rev-vdW-DF2 predicts that the next NH adsorbed on the (111) face of rhodium with an existing adlayer of 7.9 NH/nm² (1.01 nm² surface supercell) has a smallest bond length between N of the adsorbate and Rh of the surface of 1.96 angstrom and a N–H bond distance in the adsorbate of 1.03 angstrom.